Calculated properties

Crystal & Symmetry & Method & Remark & Result \\
\hline
Ru2VGe & Fm-3m, no. 225 & r²SCAN & the magnetic order is undecided & magnetic moment per atom 0.25 μB/atom \\
TaIr2Ga2 & I4/mmm, no. 139 & r²SCAN & - & ΔHf -0.40 eV/atom \\